| Compound | Symmetry | Method | Result | experiment |
|---|---|---|---|---|
| AgAuBr4 | P2/c | HSE | theoretical bandgap energy 1.05 eV | - |
| NdPd6Pb | P4/mmm | r²SCAN | calculated density 11.74 g/cc; energy above the lowest-energy combination of other phases 9 meV/atom; electronic DOS g(EF) 0.26 per eV per atom | - |
| NaBiCu2O4 | P4/nmm | r²SCAN | E_f -1.05 eV/atom | - |
| Lu5Au2Te2 | Cmce | r2SCAN+rVV10 | E_f -1.07 eV/atom | - |
| BaSr2HfB2O8 | P-3m1 | HSE | net magnetization 0.00 μB/atom | - |
| ferric hydroxide | P63 | r2SCAN+rVV10 | E_f -1.28 eV/atom | Fe(OH)3 (phase not stated): formation enthalpy -833 kJ/mol (precipitated) |
| lead dioxide | Pnma | GGA-PBE | calculated density 9.92 g/cc; energy above the lowest-energy combination of other phases 129 meV/atom; atomisation energy per atom 3.73 eV/atom; electronic DOS g(EF) 0.03 per eV per atom | PbO2 (P42/mnm): cohesive energy 970.7 kJ/mol (standard enthalpy of atomisation at 298 K); PbO2 (plattnerite, P42/mnm): density 9.64 g/cm³ |
| FrRbHfF6 | Cm | r²SCAN | E_f -3.65 eV/atom | - |